| Crystal | Symmetry | System | Method | Result | measured |
|---|---|---|---|---|---|
| Hg3O5S | Cm | non-spin-polarized | DFT (r2SCAN) | ρ 7.62 g/cm3; cohesive energy per atom 2.91 eV per atom | - |
| BeF2 | I-4m2 | - | DFT (r2SCAN) | ρ 1.93 g/cm3; cohesive energy per atom 5.34 eV per atom | BeF2 (amorphous, vitreous): density = 2 g/cm³; BeF2 (phase not stated): cohesive energy = 5.13 eV per atom (heats of formation) |
| Sn2FeNaO6 | Pm | - | r2SCAN+U | ρ 5.58 g/cm3; energy relative to competing phases 55 meV per atom | - |
| Cs2AgI7 | I4/mmm | - | DFT-PBEsol | ρ 4.75 g/cm3 | - |
| IrKRb2O6 | C2/m | - | DFT (r2SCAN) | ρ 4.79 g/cm3; cohesive energy per atom 3.76 eV per atom | - |
| MnZnF6 | R-3 | - | r2SCAN+U | ρ 4.16 g/cm3; energy relative to competing phases -90 meV per atom | - |
| AcSbP | P4/nmm | - | DFT (r2SCAN) | ρ 7.16 g/cm3; energy relative to competing phases 235 meV per atom; cohesive energy per atom 4.08 eV per atom; total density of states (TDOS) at EF 1.05 per eV per atom | - |
| LiBeCO3F | R3 | - | DFT (r2SCAN) | ρ 1.89 g/cm3; energy relative to competing phases 16 meV per atom; cohesive energy per atom 5.56 eV per atom | - |
| BiSr2O3I | P21/m | - | r2SCAN+rVV10 | ρ 5.70 g/cm3; energy relative to competing phases 96 meV per atom; cohesive energy per atom 4.60 eV per atom | - |
| Fe2YB2 | I4/mmm | - | DFT (r2SCAN) | ρ 6.19 g/cm3; cohesive energy per atom 5.51 eV per atom; total density of states (TDOS) at EF 0.33 per eV per atom | - |
| SrNaAs | P-62m | - | r2SCAN+rVV10 | ρ 3.85 g/cm3; energy relative to competing phases -78 meV per atom; cohesive energy per atom 3.12 eV per atom | - |
| GaMnLa2O6 | P21/c | - | DFT-PBE | ρ 6.62 g/cm3; energy relative to competing phases 39 meV per atom; cohesive energy per atom 5.98 eV per atom | - |
| ZrHg2GeTe | P4/nmm | - | DFT (r2SCAN) | ρ 9.26 g/cm3; energy relative to competing phases 6 meV per atom; cohesive energy per atom 3.08 eV per atom; total density of states (TDOS) at EF 0.23 per eV per atom | - |
| Ir6FeMn3 | I4/mmm | - | DFT (r2SCAN) | ρ 16.67 g/cm3; energy relative to competing phases 42 meV per atom; cohesive energy per atom 6.00 eV per atom; total density of states (TDOS) at EF 0.75 per eV per atom | - |
| Tl8CoO | C2/m | - | DFT (r2SCAN) | ρ 10.99 g/cm3; energy relative to competing phases 77 meV per atom; cohesive energy per atom 2.59 eV per atom; total density of states (TDOS) at EF 0.41 per eV per atom | - |
| K3Si5B11 | Cm | - | r2SCAN+rVV10 | ρ 2.41 g/cm3; energy relative to competing phases 83 meV per atom; cohesive energy per atom 5.08 eV per atom | - |
| chromium(VI) oxide | P-1 | - | r2SCAN+rVV10 | ρ 3.39 g/cm3; cohesive energy per atom 4.65 eV per atom | CrO3 (Ama2): density = 2.8 g/cm³, cohesive energy = 1733.6 kJ/mol (298.15 K, atomisation enthalpy at 298 K) |
| La2ScAlO6 | Fm-3m | - | DFT-PBE | ρ 6.08 g/cm3; energy relative to competing phases 78 meV per atom; cohesive energy per atom 6.79 eV per atom | - |
| CdBaGe | P63/mmc | - | DFT (r2SCAN) | ρ 5.83 g/cm3; energy relative to competing phases -57 meV per atom; cohesive energy per atom 2.91 eV per atom; total density of states (TDOS) at EF 0.09 per eV per atom | - |
| FeCo2LiS4 | I-4 | - | DFT (r2SCAN) | ρ 3.45 g/cm3; energy relative to competing phases 14 meV per atom; cohesive energy per atom 4.16 eV per atom | - |
| LaGdFeGe2 | C2/m | - | DFT-PBE | ρ 7.43 g/cm3; cohesive energy per atom 4.68 eV per atom; total density of states (TDOS) at EF 0.81 per eV per atom | - |
| NiBe | Pm-3m | - | DFT-PBEsol | ρ 6.52 g/cm3; total density of states (TDOS) at EF 0.57 per eV per atom | density = 6.25 g/cm³ (B2) |
| Pt3Mg5Nd | Amm2 | - | DFT (r2SCAN) | ρ 7.96 g/cm3; energy relative to competing phases 29 meV per atom; total density of states (TDOS) at EF 0.43 per eV per atom | - |
| sarcopside-type nickel orthophosphate | P21/c | - | r2SCAN+U | ρ 4.38 g/cm3; energy relative to competing phases -31 meV per atom | - |